Calculations on the reaction GeH2(g) → GeH2* (addition to dangling bonds; the Ge atom bridges the two sites) at the two atoms of one dimer (bare Si and bare Si) on otherwise H-covered Si(001) with a (2×1) reconstruction (lateral cell area of 2.36 nm²) with RPBE//r²SCAN+rVV10 (remark: not checked against measurements; one of the step's bonds has already formed) yield an E_ads of the unreacted molecule (negative = bound) of -1.31 eV.